Computed values

BaF(H2O)7⁺ (aq), dodecahedral, singlet | B3LYP-D4/C-PCM with 12 explicit outer waters | mean length of the Ba–F bonds 2.620 angstrom | mean Ba–O(water) bond distance 2.884 angstrom | number of hydrogen bonds donated to outer-sphere water molecules 14 | number of H-bonds accepted from outer-shell waters 7